First-principles data

Formula  Space group  Case  Method  Remark  Result
Pd2AuTe6  P-31m  neutral Te vacancy, 27-atom cell  SOGGA11  doubtful: the cells may differ in a second way, such as a distortion that only some of them made, so their differences needn't come from the stated change  density of states within about 0.4 eV of the Fermi level 0.477 states/eV per atom
orthorhombic CaCr2B6  Immm, orthorhombic  -  DFT (r2SCAN)  -  density of states within about 0.4 eV of the Fermi level 0.416 states/eV per atom
tetragonal PtCu3  I4/mmm, tetragonal  lithium at the copper position (site 2 of 2), 1 in 24  DFT-PBEsol  -  density of states within about 0.4 eV of the Fermi level 0.381 states/eV per atom
cubic Ti6IrBi  Pm-3, cubic  -  hybrid DFT (HSE06)  -  density of states within about 0.4 eV of the Fermi level 0.591 states/eV per atom
A15 V3Pd  -  cadmium at the palladium position, 1 in 8  DFT (r2SCAN)  -  density of states within about 0.4 eV of the Fermi level 1.242 states/eV per atom
tetragonal CrFeNi6  P4/mmm, tetragonal  neutral iron antisite on the chromium site, 32-atom cell  r²SCAN+rVV10  -  density of states within about 0.4 eV of the Fermi level 0.758 states/eV per atom; spin polarisation near the Fermi level 1.80 %; net spin moment of the cell 39.76 μB; largest spin moment on one atom 3.229 μB
tetragonal IrRh4Al5  P4/mmm, tetragonal  neutral missing aluminum atom (site 3 of 3), 40-atom cell  HSE12s  -  density of states within about 0.4 eV of the Fermi level 0.138 states/eV per atom
trigonal Ag5Pb2O6  P-31m, trigonal  neutral boron at an interstitial site, 26-atom cell  hybrid DFT (HSE06)  -  density of states within about 0.4 eV of the Fermi level 0.045 states/eV per atom
monoclinic TiPt7  C2/m, monoclinic  molybdenum at the titanium position, 1 in 4  hybrid DFT (HSE06)  -  density of states within about 0.4 eV of the Fermi level 0.661 states/eV per atom
hcp Co  -  iridium on a lattice site, 1 in 36  SOGGA  -  density of states within about 0.4 eV of the Fermi level 1.032 states/eV per atom; spin polarisation near the Fermi level -47.50 %; net spin moment of the cell 57.17 μB; largest spin moment on one atom 1.669 μB
tetragonal CuAuSn  I4/mmm, tetragonal  -  OFR2  -  density of states within about 0.4 eV of the Fermi level 0.305 states/eV per atom
monoclinic Ga8Al3  C2/m, monoclinic  -  hybrid DFT (HSE06)  -  density of states within about 0.4 eV of the Fermi level 0.358 states/eV per atom
tetragonal Mg2PdGa8  P4/mmm, tetragonal  neutral missing gallium atom (site 3 of 3), 33-atom cell  HSEsol  -  density of states within about 0.4 eV of the Fermi level 0.308 states/eV per atom
cubic HfMnIrRh  F-43m, cubic  -  BEEF-vdW  -  density of states within about 0.4 eV of the Fermi level 0.426 states/eV per atom; spin polarisation near the Fermi level -19.92 %; largest spin moment on one atom 3.841 μB
ScHfN2  P63/mmc  C substituting for N, 1 in 16  HISS  -  density of states within about 0.4 eV of the Fermi level 0.204 states/eV per atom
tetragonal VNb2TaC4  P4/mmm, tetragonal  tungsten at the niobium position, 1 in 8  DFT (r2SCAN)  doubtful: the cells may differ in a second way, such as a distortion that only some of them made, so their differences needn't come from the stated change  density of states within about 0.4 eV of the Fermi level 0.432 states/eV per atom
orthorhombic Gd2Co2Pb5Si  Amm2, orthorhombic  -  DFT-PBEsol  -  density of states within about 0.4 eV of the Fermi level 1.477 states/eV per atom; spin polarisation near the Fermi level -67.35 %; shear modulus (Hill average) 17.60 GPa; Young's modulus (Hill average) 48.83 GPa; highest zone-centre vibration of the computed cell 403.8 cm⁻¹; largest spin moment on one atom 6.932 μB
monoclinic MgY3Cu8  Cm, monoclinic  neutral missing copper atom (site 4 of 4), 36-atom cell  hybrid DFT (HSE06)  -  density of states within about 0.4 eV of the Fermi level 0.480 states/eV per atom
tetragonal K2Sc2Bi2Se  I4/mmm, tetragonal  -  hybrid DFT (HSE06)  -  density of states within about 0.4 eV of the Fermi level 0.176 states/eV per atom
hexagonal TiPtSi  P63mc, hexagonal  -  mBEEF  -  density of states within about 0.4 eV of the Fermi level 0.386 states/eV per atom
tetragonal VGe2  I4/mmm, tetragonal  -  DFT-PBEsol  -  density of states within about 0.4 eV of the Fermi level 0.473 states/eV per atom
Rh3Co7  Cm  Ru substituting for Rh (next to 10 Co and 2 Rh), 1 in 9  DFT-PBEsol  doubtful: it relaxed to a cell whose proportions differ from the given one's by over 8%  density of states within about 0.4 eV of the Fermi level 1.223 states/eV per atom; spin polarisation near the Fermi level -10.66 %; net spin moment of the cell 37.92 μB; largest spin moment on one atom 1.785 μB
hexagonal Ni3Fe  P63/mmc, hexagonal  aluminum at the iron position, 1 in 6  HSE12  -  density of states within about 0.4 eV of the Fermi level 0.227 states/eV per atom; spin polarisation near the Fermi level -17.23 %; net spin moment of the cell 28.92 μB; largest spin moment on one atom 3.543 μB
Mg2YSi2  P4/mmm  neutral Mg vacancy (site 2 of 2), 30-atom cell  LAK  -  density of states within about 0.4 eV of the Fermi level 0.290 states/eV per atom
tetragonal In2CuGa  P4/mmm, tetragonal  -  mBEEF  -  density of states within about 0.4 eV of the Fermi level 0.391 states/eV per atom
tetragonal Ca2Pt4Ga3Al  P-4m2, tetragonal  neutral missing platinum atom (site 3 of 3), 30-atom cell  mBEEF  -  density of states within about 0.4 eV of the Fermi level 0.415 states/eV per atom
Heusler FeCo2Ge  Fm-3m, cubic  arsenic at the cobalt position, 1 in 16  DFT-PBEsol  -  density of states within about 0.4 eV of the Fermi level 1.015 states/eV per atom; spin polarisation near the Fermi level -61.03 %; net spin moment of the cell 40.39 μB; largest spin moment on one atom 2.784 μB
hexagonal Mn3Fe2Si3  P63/mcm, hexagonal  -  DFT (LDA)  -  density of states within about 0.4 eV of the Fermi level 1.188 states/eV per atom; spin polarisation near the Fermi level -2.47 %; largest spin moment on one atom 0.606 μB
V5Al2C3  R-3m  -  v2-sregTM  -  density of states within about 0.4 eV of the Fermi level 0.508 states/eV per atom
marcasite-type RuN2  -  lithium at the ruthenium position, 1 in 8  hybrid DFT (HSE06)  -  density of states within about 0.4 eV of the Fermi level 0.211 states/eV per atom
monoclinic LaCu2Bi2S2O4  C2/m, monoclinic  chlorine at the sulfur position, 1 in 8  HISS  -  density of states within about 0.4 eV of the Fermi level 0.191 states/eV per atom
tetragonal Ag6Cu  I4/mmm, tetragonal  -  r²SCAN+SOC  -  density of states within about 0.4 eV of the Fermi level 0.263 states/eV per atom